Zr substituting for Y (18-fold site) in Y2Pd5Cu5 [Pmmm] (1 in 4) was studied in r²SCAN, where its unit-cell parameter a equals 4.328 angstrom, its cell parameter along the b axis equals 4.962 angstrom, its unit-cell edge length c equals 8.851 angstrom, its doped-site bond distance d_avg, averaged over the 18 nearest neighbours equals 3.194 angstrom and its change in cell volume per atom equals -1.268 %.
Within MS0, a (110) film of AuBa2Sb (~12 Å thick, indexed on the ordered crystal's axes, outermost Sb replaced by P) is found to have a calculated band gap Eg of 0.71 eV.
Within r²SCAN, the point defect Sb_{Ti} in orthorhombic TiGe3O8 [Pmmm] (substituted fraction x = 1/4) is found to have a unit-cell parameter a of 2.899 angstrom, a cell parameter along the b axis of 6.330 angstrom, a unit-cell edge length c of 6.341 angstrom, a doped-site bond distance d_avg, averaged over the 6 nearest neighbours of 1.956 angstrom and a change in cell volume per atom of 0.923 %.
A sheet of tetragonal CrCu2Se4 [P-42m] (1-layer slab) was studied in r2SCAN+rVV10, where its E_form equals -0.20 eV per atom.